Computed values

r2SCAN+D3(BJ) gives BiSbSTeSe (space group Cm) a lowest optical phonon at the zone centre (negative if imaginary) of 11.45 cm⁻¹.